* Ba6Mn5O13 (C2): r2SCAN meta-GGA largest atom-resolved magnetic moment 3.90 μ_B, saturation magnetization 0.00 T, energy advantage of parallel spin alignment over the best alternative arrangement -269 meV per magnetic atom